Computed values

* CoZrF6 [R-3]: DFT-PBEsol net magnetic moment μ 0.4 μ_B/atom
* intermetallic VFeCoGa [F-43m]: SCAN net magnetic moment μ 0.3 μ_B/atom
* rhombohedral FeLaO3 [R-3c]: r2SCAN+rVV10 net magnetic moment μ 1.0 μ_B/atom [expt.: FeLaO3 (orthorhombic perovskite, Pnma): saturation moment per atom 0.0088 μB (single crystal, in a saturating field, weak ferromagnetic moment of canted antiferromagnet)]
* EuCa2Zn2 [Cmmm]: DFT-r2SCAN net magnetic moment μ 1.6 μ_B/atom